* Ga$_{3}$PNSb [Cm]: r²SCAN+SOC (remark: doubtful: it includes the strain energy of another functional's geometry) energy of mixing from Ga3P2Sb and Ga3N2Sb in the Cm structure 161.9 meV/atom